Computed values

When NaOsCl5 (space group C2/c, #15) is calculated with r2SCAN+rVV10, the per-atom electron population of the occupied Os(5d) states is 6.1, the centroid of the occupied Os 5d PDOS (E_VBM = 0) is -3.24 eV, the per-atom electron population of the occupied Cl(3p) states is 5.4 and the centroid of the occupied Cl 3p PDOS (E_VBM = 0) is -3.02 eV. When Fe5Co3 (space group Pmmm, #47) is calculated with r2SCAN, the interband part of Im ε(ω) at a photon energy of 3 eV is 19 and the interband part of Im ε(ω) at a photon energy of 5 eV is 5.1. When MgB2O4 (space group C2/c) is calculated with r2SCAN shifted to the HSE06 gap, the refractive index extrapolated to infinite wavelength is 1.66, the ε_inf is 2.77, the RI at 589 nm is 1.67, the Δn(λ → ∞) is 0.025, the birefringence at 589 nm is 0.026 and the ν_d is 110. Experiment gives MgB2O4 (phase not stated) a refractive index of 1.605 (at 589 nm, least principal value). We ran r2SCAN on WPd3Pt4 (space group I4/mmm) and found that its NN Pd–Pt separation is 2.71 Å, its NN W–Pt separation is 2.71 Å and its distance between nearest palladium atoms is 2.79 Å.